Simulation summary

HfTaNb<sub>2</sub>C<sub>4</sub> (R3m, rhombohedral), P on the C site (next to 3 Hf and 3 Nb), 1 in 16; SCAN+rVV10; density of states within about 0.4 eV of the Fermi level 0.269 states/eV per atom
TiV (P4/nmm, tetragonal), (001) surface plane, 12.9 Å film; r2SCAN; surface energy 1.53 J/m2
CsMnTe2 (P-1); r2SCAN; calculated gap between filled and empty levels 0.092 eV
MgZrPdZn (F-43m, cubic), (110) surface plane, 4.6 Å film; HSE06; calculated band gap 0.00 eV
TaWO<sub>4</sub> (Pmn2<sub>1</sub>, orthorhombic), (100) surface plane, 8.3 Å film; HSE12s+SOC; work function 3.28 eV
Sc2Zr2O7 (C2/m), (010) surface, 13.3 Å film; HSE06; calculated band gap 5.46 eV
Co<sub>3</sub>Ni<sub>8</sub> (C2/m, monoclinic); PET-OMat-S (machine-learned potential) (remark: without LO-TO splitting); top optical phonon 275 cm-1
LaPtAl (Pnma, orthorhombic), Ir on the Pt site, 1 in 8; r2SCAN-L (remark: doubtful: it includes the strain energy of another functional's geometry); substitution energy 0.40 eV
RhNiZn2 (Fm-3m), (110) surface, 4.1 Å film; PBEsol+DMFT; calculated band gap 0.00 eV
Pt7ZnSi2 (I4/mmm), neutral Si interstitial, 30-atom cell, from the pure elements; r2SCAN+SOC (remark: doubtful: it includes the strain energy of another functional's geometry); defect formation energy 0.76 eV
HfCu2In (Fm-3m), (110) surface, 4.5 Å film; r2SCAN; density of states within about 0.2 eV of the Fermi level 0.690 states/eV per atom
NbNiTe<sub>5</sub> (Cmcm, orthorhombic), nanosheet, 1 layer; r2SCAN+D3(BJ); work function 4.90 eV
GeSi6C6Sn (Cm), neutral Si vacancy (site 4 of 6), 42-atom cell, from the pure elements; PBEsol; defect formation energy 5.87 eV
TaPd (P4/mmm, tetragonal), (101) surface plane, 11.5 Å film; mBEEF (remark: doubtful: it includes the strain energy of another functional's geometry); surface energy 2.17 J/m2
SrMg<sub>6</sub>Al<sub>2</sub> (P4/mmm, tetragonal), K on the Sr site, 1 in 4; HSE06; density of states within about 0.4 eV of the Fermi level 0.347 states/eV per atom
Mg<sub>5</sub>Zn<sub>2</sub>In (Fmmm, orthorhombic), neutral interstitial O atom, 32-atom cell, from the pure elements; r2SCAN; defect formation energy -4.47 eV
Ca2ScOsO6 (P21/c), (010) surface, 5.6 Å film; HSE06 (remark: not the ground state); net moment 0.30 μB/atom
Hf<sub>2</sub>TiSe<sub>3</sub>Te<sub>3</sub> (P3m1, trigonal), neutral vacancy on the Te sublattice (site 1 of 3), 36-atom cell, from the pure elements; r2SCAN+D3(BJ); defect formation energy 3.30 eV
Mn2Fe2Co (Fmmm); HSE06; calculated band gap 0.00 eV
Mg<sub>6</sub>CuZn (I4/mmm, tetragonal), (100) surface plane, 6.6 Å film; PBEsol; surface energy 0.85 J/m2
CoRhZnB (P2<sub>1</sub>, monoclinic); SG4; density of states within about 0.4 eV of the Fermi level 0.642 states/eV per atom
CoNiCu<sub>2</sub> (R-3m, rhombohedral), (11-20) surface plane, 4.9 Å film; HISS (remark: doubtful: the cells may be in different spin or electronic states, so their differences needn't come from the stated change); net moment 0.74 μB/atom
Sr2Zn3 (Cmce), (110) surface, 7.4 Å film; r2SCAN; surface energy 0.63 J/m2
ThOsSi<sub>3</sub> (I4mm, tetragonal), Ge on the Si site (5-fold site), 6.67% Ge; mBEEF; density of states within about 0.4 eV of the Fermi level 0.347 states/eV per atom